Computed values

Calculations on an H atom (neighbours Zn at 1.59 Å (which has 4 O), In at 2.15 Å (4 O); nearest O at 2.61 and 2.62 Å) at interstitial H (charge -1; as H on metal; nearest metals Zn at 1.6 Å, In at 2.1 Å, Zn at 2.8 Å, In at 3.0 Å and Ga at 3.3 Å) in am-InGaZnO4 with LAK on r²SCAN geometries (remark: such values missed their lab check, which had only other elements; a learned potential made the glass; usually not the lowest form at this charge) yield a nuclear quadrupole coupling constant C_Q of ²H of 0.068 MHz and an asymmetry parameter η of the electric field gradient tensor of 0.17.